DFT results

1. Nb$_7$Fe$_6$ μ phase: DFT (r2SCAN) energy of formation 0.0 eV/atom
2. chalcopyrite MgSnAs$_2$(110) slab: r2SCAN+rVV10 semilocal electron affinity 4.45 eV, semilocal ionisation energy 5.35 eV
3. Sc$_3$CdN [Pm$\bar{3}$m]: DFT (r2SCAN) volume 18 Å³/atom
4. CaGa$_4$O$_7$(111) slab [C2/c]: band alignment in G0W0 (on r2SCAN's bands) (remark: about 0.3 eV more on a face of like energy; a learned potential puts a cut that couldn't be used 0.21 J/m² lower) ionisation energy by G0W0 8.30 eV, electron affinity by G0W0 at the most stable face 2.93 eV